First-principles data

Within r²SCAN, Fe$_3$Al$_2$ [R-3m] is found to have a density of 5.43 g/cm³, an energy above competing phases of 133 meV/atom, a cohesive energy of 4.34 eV/atom and a states at Fermi level of 0.45 per eV per atom.
Within r²SCAN, Zr$_{32}$C$_{31}$H [Pm-3m] (NM calculation) is found to have a density of 6.53 g/cm³, a cohesive energy of 7.57 eV/atom and a states at Fermi level of 0.132 per eV per atom.
Within r²SCAN, IrPt$_5$ [C2/m] is found to have a density of 21.39 g/cm³, an energy above competing phases of 40 meV/atom, a cohesive energy of 5.88 eV/atom and a states at Fermi level of 1.53 per eV per atom.
Within r²SCAN, Zr$_4$Ta$_2$C$_5$ [R-3m] is found to have a density of 8.94 g/cm³, an energy above competing phases of 13 meV/atom, a cohesive energy of 7.88 eV/atom and a states at Fermi level of 0.22 per eV per atom.
Within r²SCAN, Ti3CSb [Cmcm] is found to have a density of 6.02 g/cm³, an energy above competing phases of -27 meV/atom, a cohesive energy of 5.60 eV/atom and a states at Fermi level of 0.56 per eV per atom.
Within r²SCAN, HfTa3C4 [Cmmm] is found to have a density of 14.01 g/cm³, an energy above competing phases of -1 meV/atom, a cohesive energy of 8.38 eV/atom and a states at Fermi level of 0.28 per eV per atom.
Cu2SnSeS2 [Cc] was studied in r²SCAN, where its density equals 5.13 g/cm³, its energy above competing phases equals 18 meV/atom and its cohesive energy equals 3.65 eV/atom.
Within r2SCAN+U, Ca2CrTaO6 [P21/c] is found to have a density of 5.92 g/cm³ and an energy above competing phases of -28 meV/atom.
Within r2SCAN+rVV10, TiAuAl [P6$_3$/mmc] is found to have a density of 9.28 g/cm³, an energy above competing phases of -29 meV/atom, a cohesive energy of 4.71 eV/atom and a states at Fermi level of 0.57 per eV per atom.
Within r2SCAN+rVV10, tetragonal NaGaTe2 [I-42d] is found to have a density of 4.39 g/cm³, an energy above competing phases of 19 meV/atom and a cohesive energy of 2.98 eV/atom.
Cu$_{16}$Mg$_7$FeO$_{32}$ [P1] was studied in HSE06, where its density equals 4.58 g/cm³ and its energy above competing phases equals 160 meV/atom.
Cu2HgSnTe2S2 [P1] was studied in r2SCAN+rVV10, where its density equals 6.35 g/cm³, its energy above competing phases equals 56 meV/atom and its cohesive energy equals 3.21 eV/atom.
Ba6PtTi5O18 [P3m1] was studied in r²SCAN, where its density equals 6.41 g/cm³, its energy above competing phases equals -5 meV/atom and its cohesive energy equals 6.22 eV/atom.
When Lu2Si2O7 (thortveitite type, monoclinic, C2/m) is measured, the density is 6.23 g/cm³. Lu$_2$Si$_2$O$_7$ [P4$_3$2$_1$2] was studied in r²SCAN, where its density equals 6.70 g/cm³, its energy above competing phases equals 9 meV/atom and its cohesive energy equals 6.92 eV/atom.
ScZr$_2$N$_3$ [Immm] was studied in GGA-PBEsol, where its density equals 6.45 g/cm³, its energy above competing phases equals -1 meV/atom and its states at Fermi level equals 0.27 per eV per atom.
Within r²SCAN, Ca$_3$Bi$_2$Te$_6$ [R-3m] is found to have a density of 5.71 g/cm³, an energy above competing phases of 15 meV/atom and a cohesive energy of 3.38 eV/atom.